First-principles data

1. trigonal Al₃P₂Sb (No. 156), with the lattice vectors of Ga₃P₂Sb: rSCAN theoretical E_g 0.6 eV
2. rhombohedral Zr₆NbN₇ (No. 166), biaxially strained by -1.5% in the (0001) plane: rSCAN theoretical E_g 0.0 eV